Cu3 Sn1 in P6_3/mmc, No. 194, biaxially strained by +3% in the (11-20) plane
functional: PET-MAD-S 1.6 (machine-learned potential)
lowest optical-branch frequency at the BZ center (negative for an imaginary mode): 75.15 cm^-1

As2Se3 in C2/m
functional: PET-OMat-S+D3(BJ) (machine-learned potential)
lowest optical-branch frequency at the BZ center (negative for an imaginary mode): 57.32 cm^-1

CdHgZn2Se4 in P-42m
functional: HSE06
lowest optical-branch frequency at the BZ center (negative for an imaginary mode): 35.33 cm^-1

Al1 Ga3 P2 Sb2 in Cmm2, No. 35, [001] axis strained by +4.5%, remaining dimensions unchanged
functional: r²SCAN
lowest optical-branch frequency at the BZ center (negative for an imaginary mode): 74.63 cm^-1